Computed values

| formula | space group | method | result |
|---|---|---|---|
| BaBiNa3Sb2Yb2 | Amm2 | r2SCAN+rVV10 | volume 30.3 Å³ per atom |
| Sb5Sc4Ti | I4/mmm | r2SCAN | states at the Fermi level 0.39 per eV per atom |
| Ag3Pt | R-3m | r2SCAN | nearest neighbours (Ag–Ag) 2.84 Å; nearest neighbours (Pt–Pt) 2.84 Å |
| Ba6PtCuAu2 | R3 | r2SCAN | states at the Fermi level per eV per atom of its element (Ba 5d) 0.65; states at the Fermi level per eV per atom of its element (Pt 5d) 0.060; states at the Fermi level per eV per atom of its element (Cu 3d) 0.024; states at the Fermi level per eV per atom of its element (Au 5d) 0.020 |